Calculated properties

1. Hf9Mo4Si (P63/mmc): r2SCAN D_calc 12.00 g/cm^3, decomposition energy (negative if stable) 9 meV atom⁻¹, cohesive energy 6.26 eV per atom, DOS(EF) 0.60 per eV per atom
2. hexagonal AlTi3 (No. 194): PBE D_calc 4.24 g/cm^3, decomposition energy (negative if stable) -48 meV atom⁻¹, cohesive energy 5.10 eV per atom, DOS(EF) 0.61 per eV per atom [lab value: density 4.183 g/cm³ (α2, D0_19)]
3. cubic CdLi3 (No. 221): r2SCAN D_calc 2.98 g/cm^3, decomposition energy (negative if stable) 17 meV atom⁻¹, cohesive energy 1.60 eV per atom, DOS(EF) 0.39 per eV per atom
4. Sm2FeMoO6 (P21/c): r2SCAN+U D_calc 7.43 g/cm^3, decomposition energy (negative if stable) 4 meV atom⁻¹
5. La13Rh4Sb9Se4 (R3): PBEsol D_calc 6.92 g/cm^3, DOS(EF) 0.29 per eV per atom
6. hexagonal Ga5PdSc3 (No. 189), nonmagnetic calculation: r2SCAN D_calc 6.27 g/cm^3, cohesive energy 4.17 eV per atom, DOS(EF) 0.262 per eV per atom
7. Na3CuFe4O8 (P1): r2SCAN D_calc 3.92 g/cm^3, decomposition energy (negative if stable) 32 meV atom⁻¹, cohesive energy 4.66 eV per atom
8. AlB2-type B2Cr, nonmagnetic calculation: r2SCAN D_calc 5.51 g/cm^3, cohesive energy 5.51 eV per atom, DOS(EF) 0.77 per eV per atom [lab value: B2Cr (P6/mmm): density 5.15 g/cm³]
9. PbCoCl4 (I-42d): r2SCAN+U+rVV10 D_calc 4.15 g/cm^3, decomposition energy (negative if stable) 67 meV atom⁻¹
10. Cs9Mn5F24 (I4/mmm): r2SCAN+U D_calc 4.29 g/cm^3, decomposition energy (negative if stable) 31 meV atom⁻¹
11. cubic Hg3MnTe4 (No. 215): r2SCAN D_calc 7.03 g/cm^3, decomposition energy (negative if stable) 6 meV atom⁻¹, cohesive energy 2.00 eV per atom
12. orthorhombic BReTi (No. 63): r2SCAN D_calc 11.58 g/cm^3, decomposition energy (negative if stable) 5 meV atom⁻¹, cohesive energy 6.90 eV per atom, DOS(EF) 0.28 per eV per atom
13. tetragonal Cd3K2Te4 (No. 134): r2SCAN+rVV10 D_calc 4.98 g/cm^3, cohesive energy 2.53 eV per atom [lab value: Cd3K2Te4 (orthorhombic): density 4.93 g/cm³ (193 K, calculated from X-ray cell)]
14. CsRbAt2 (I41/amd): r2SCAN D_calc 4.50 g/cm^3, decomposition energy (negative if stable) 8 meV atom⁻¹
15. hexagonal B2Rh3Sr (No. 191): r2SCAN D_calc 8.58 g/cm^3, decomposition energy (negative if stable) -2 meV atom⁻¹, cohesive energy 5.69 eV per atom, DOS(EF) 0.21 per eV per atom
16. orthorhombic Cs2HgPo4Sn (No. 21): r2SCAN+rVV10 D_calc 7.00 g/cm^3, decomposition energy (negative if stable) 54 meV atom⁻¹, cohesive energy 2.47 eV per atom